Simulation summary

rev-vdW-DF2 predicts that the surface reaction Al(CH3)I2_ads → Al(CH3)I_ads + I_ads on single-crystal Mo(110) has a d(Al–I) at the transition state for the bond being cleaved of 3.78 Å, a ν_imag of the transition state (magnitude, slab frozen) of 43 cm⁻¹ and a transition-state net Bader charge of the adsorbate of -0.40 e.